Ga9Cu37Si6 in #160, wavelength: 633, thickness: 10 by PBEsol => lowest plasma energy E_p over electric-field directions 3.25 eV, middle principal plasma frequency normalised by the highest 0.98, reflectance at 633 nm 70 %, plasmonic figure of merit −ε′/ε″ at 633 nm 0.56, L* value 86, redness (a*) 0.00
TaCaN2 in #166 by r²SCAN => lowest plasma energy E_p over electric-field directions 3.94 eV, middle principal plasma frequency normalised by the highest 1, solar absorptance of a flat surface 50 %, daylight transmittance at a film thickness of 200 nm 1 %, plasmonic figure of merit −ε′/ε″ at 555 nm 0.00, reflectance at 555 nm 26 %
NiSrH3 in #194 by r²SCAN => lowest plasma energy E_p over electric-field directions 2.45 eV, middle principal plasma frequency normalised by the highest 0.61, solar absorptance of a flat surface 56 %, daylight transmittance at a film thickness of 10 nm 69 %, plasmonic figure of merit −ε′/ε″ at 633 nm 0.00, reflectance at 633 nm 13 %
Hf3MgCN3 in #221 by r²SCAN => lowest plasma energy E_p over electric-field directions 4.89 eV, middle principal plasma frequency normalised by the highest 1, solar absorptance of a flat surface 56 %, daylight transmittance at a film thickness of 10 nm 75 %, plasmonic figure of merit −ε′/ε″ at 633 nm 0.00, reflectance at 633 nm 19 %
Hf4CN3 in Pm-3m by r²SCAN => lowest plasma energy E_p over electric-field directions 7.52 eV, middle principal plasma frequency normalised by the highest 1, solar absorptance of a flat surface 19 %, daylight transmittance at a film thickness of 10 nm 68 %, plasmonic figure of merit −ε′/ε″ at 532 nm 3.09, reflectance at 532 nm 81 %
Mg4Ti2O5N in P-3m1 by r²SCAN => lowest plasma energy E_p over electric-field directions 0.02 eV, middle principal plasma frequency normalised by the highest 1, solar absorptance of a flat surface 55 %, daylight transmittance at a film thickness of 200 nm 0.00 %, plasmonic figure of merit −ε′/ε″ at 555 nm 0.00, reflectance at 555 nm 41 %
SnYSe3 in #44 by r²SCAN => lowest plasma energy E_p over electric-field directions 1.02 eV, middle principal plasma frequency normalised by the highest 0.56, solar absorptance of a flat surface 69 %, daylight transmittance at a film thickness of 200 nm 2 %, plasmonic figure of merit −ε′/ε″ at 555 nm 0.00, reflectance at 555 nm 30 %
SnIn3O6 in #73 by r²SCAN => lowest plasma energy E_p over electric-field directions 3.01 eV, middle principal plasma frequency normalised by the highest 1, solar absorptance of a flat surface 64 %, daylight transmittance at a film thickness of 10 nm 95 %, plasmonic figure of merit −ε′/ε″ at 633 nm 0.00, reflectance at 633 nm 3 %
KSr3Ta4O12 in P4/mmm by r²SCAN => lowest plasma energy E_p over electric-field directions 4.50 eV, middle principal plasma frequency normalised by the highest 1, solar absorptance of a flat surface 36 %, daylight transmittance at a film thickness of 10 nm 97 %, plasmonic figure of merit −ε′/ε″ at 633 nm 3.94, reflectance at 633 nm 78 %
Ti5Ge2N8 in #166 by r²SCAN => lowest plasma energy E_p over electric-field directions 0.20 eV, middle principal plasma frequency normalised by the highest 1, solar absorptance of a flat surface 44 %, daylight transmittance at a film thickness of 10 nm 79 %, plasmonic figure of merit −ε′/ε″ at 800 nm 4.25, reflectance at 800 nm 85 %
Sr2LaZnTe2 in P-3m1, wavelength: 633, thickness: 10 by r²SCAN => lowest plasma energy E_p over electric-field directions 1.38 eV, middle principal plasma frequency normalised by the highest 0.87, energy width ΔE of the transparent range above the lowest plasmon resonance 0.00 eV, reflectance at 633 nm 31 %, plasmonic figure of merit −ε′/ε″ at 633 nm 0.00, L* value 48
W2InO6 in #225 by r²SCAN+rVV10 => lowest plasma energy E_p over electric-field directions 4.92 eV, middle principal plasma frequency normalised by the highest 1, solar absorptance of a flat surface 46 %, daylight transmittance at a film thickness of 10 nm 77 %, plasmonic figure of merit −ε′/ε″ at 633 nm 0.42, reflectance at 633 nm 44 %
Zr2Sc3N5 in #139 by r²SCAN+rVV10 => lowest plasma energy E_p over electric-field directions 5.07 eV, middle principal plasma frequency normalised by the highest 1, solar absorptance of a flat surface 35 %, daylight transmittance at a film thickness of 10 nm 93 %, plasmonic figure of merit −ε′/ε″ at 633 nm 2.84, reflectance at 633 nm 75 %
AlCu3Li7Ge4 in #215 by r²SCAN+rVV10 => lowest plasma energy E_p over electric-field directions 5.58 eV, middle principal plasma frequency normalised by the highest 1, solar absorptance of a flat surface 37 %, daylight transmittance at a film thickness of 10 nm 72 %, plasmonic figure of merit −ε′/ε″ at 633 nm 0.76, reflectance at 633 nm 41 %
Ti18Sc17N36 in #119, wavelength: 633, thickness: 10 by PBEsol => lowest plasma energy E_p over electric-field directions 2.95 eV, middle principal plasma frequency normalised by the highest 1, energy width ΔE of the transparent range above the lowest plasmon resonance 0.00 eV, reflectance at 633 nm 23 %, plasmonic figure of merit −ε′/ε″ at 633 nm 0.00, L* value 54
Ge2SbO6 in #136 by r²SCAN+rVV10 => lowest plasma energy E_p over electric-field directions 2.03 eV, middle principal plasma frequency normalised by the highest 1, solar absorptance of a flat surface 74 %, daylight transmittance at a film thickness of 10 nm 79 %, plasmonic figure of merit −ε′/ε″ at 633 nm 0.00, reflectance at 633 nm 14 %
ZrHfCaN3 in #164 by r²SCAN => lowest plasma energy E_p over electric-field directions 2.33 eV, middle principal plasma frequency normalised by the highest 1, solar absorptance of a flat surface 52 %, daylight transmittance at a film thickness of 200 nm 10 %, plasmonic figure of merit −ε′/ε″ at 555 nm 0.00, reflectance at 555 nm 12 %
Li5Be12Al12 in I-43m, wavelength: 1240, thickness: 10 by r²SCAN => lowest plasma energy E_p over electric-field directions 3.75 eV, middle principal plasma frequency normalised by the highest 1, reflectance at 1240 nm 67 %, plasmonic figure of merit −ε′/ε″ at 1240 nm 0.00, L* value 85, redness (a*) -1
W2TiO6F3 in #156, wavelength: 555, thickness: 200 by PBEsol => lowest plasma energy E_p over electric-field directions 2.31 eV, middle principal plasma frequency normalised by the highest 1, energy width ΔE of the transparent range above the lowest plasmon resonance 0.34 eV, reflectance at 555 nm 9 %, plasmonic figure of merit −ε′/ε″ at 555 nm 0.00, L* value 37
Mg3TaO2N2 in P4/mmm by r²SCAN => lowest plasma energy E_p over electric-field directions 4.06 eV, middle principal plasma frequency normalised by the highest 1, solar absorptance of a flat surface 39 %, daylight transmittance at a film thickness of 10 nm 96 %, plasmonic figure of merit −ε′/ε″ at 633 nm 2.89, reflectance at 633 nm 57 %
ScPdTe in #216, wavelength: 633, thickness: 10 by r²SCAN => lowest plasma energy E_p over electric-field directions 4.07 eV, middle principal plasma frequency normalised by the highest 1, reflectance at 633 nm 22 %, plasmonic figure of merit −ε′/ε″ at 633 nm 0.00, L* value 58, redness (a*) -2
AlNi4Si3 in #146, wavelength: 1240, thickness: 10 by r²SCAN => lowest plasma energy E_p over electric-field directions 3.12 eV, middle principal plasma frequency normalised by the highest 1, reflectance at 1240 nm 56 %, plasmonic figure of merit −ε′/ε″ at 1240 nm 0.00, L* value 79, redness (a*) -2
GaCu32Li16Ge3Si12 in #229 by r²SCAN => lowest plasma energy E_p over electric-field directions 5.92 eV, middle principal plasma frequency normalised by the highest 1, solar absorptance of a flat surface 28 %, daylight transmittance at a film thickness of 10 nm 74 %, plasmonic figure of merit −ε′/ε″ at 633 nm 3.18, reflectance at 633 nm 79 %
BiY2O2 in #139 by r²SCAN => lowest plasma energy E_p over electric-field directions 0.28 eV, middle principal plasma frequency normalised by the highest 1, solar absorptance of a flat surface 45 %, daylight transmittance at a film thickness of 10 nm 95 %, plasmonic figure of merit −ε′/ε″ at 633 nm 0.00, reflectance at 633 nm 65 %